First-principles data

PET-OMat-S (machine-learned potential) run on B4NP2Sb (P3m1) (remark: without LO-TO splitting) finished: highest Γ-point phonon frequency = 883 cm⁻¹